Calculated properties

A free-standing (100) slab, 0.61 nm thick, of scandium trialuminide (Pm-3m, No. 221) (3 atomic layers, both faces Al-terminated, with 6 O atoms/nm² adsorbed in an ordered layer on the top face, 300 K, current along [011]) was studied in RPBE on rescaled r2SCAN geometries (remark: not checked against measurements), where its ballistic-limit G/W equals 3.81 G₀/nm, its ballistic conductance normalised to cross-sectional area equals 0.475 ×10¹⁵ S/m², its Sharvin conductance per unit area relative to the bulk value equals 0.847, its σ/σ_bulk in the constant relaxation time approximation with τ = τ_bulk equals 0.708 and its fraction of the adsorbate-free film's ballistic conductance along the same lattice direction equals 0.665.